r²SCAN gives La2InGaO6 in P2_1/c a per-atom electron population of the occupied La(5d) states of 1.1, a VBM-referenced center of mass of the occupied La 5d partial DOS of -2.07 eV, a per-atom electron population of the occupied La(4f) states of 0.2, a VBM-referenced center of mass of the occupied La 4f partial DOS of -1.27 eV, a per-atom electron population of the occupied In(5s) states of 0.5 and a VBM-referenced center of mass of the occupied In 5s partial DOS of -4.82 eV.

r²SCAN gives η-W6Ni6C an elastic stiffness constant C11 of 533 GPa, an elastic stiffness constant C12 of 205 GPa and an elastic stiffness constant C44 of 141 GPa.

r²SCAN gives Ba2Pt4InSn in P-3m1 a per-atom electron population of the occupied Ba(5p) states of 6.0, a centroid of the occupied Ba 5p PDOS (EF = 0) of -13.63 eV, a per-atom electron population of the occupied Pt(5d) states of 9.2, a centroid of the occupied Pt 5d PDOS (EF = 0) of -2.95 eV, a per-atom electron population of the occupied In(5s) states of 1.3 and a centroid of the occupied In 5s PDOS (EF = 0) of -6.25 eV.

r²SCAN predicts that Zr2TaC2 in C2/c has an optical dielectric constant (real part, 633 nm) of 3.8 and an Im(ε) at 633 nm of 15.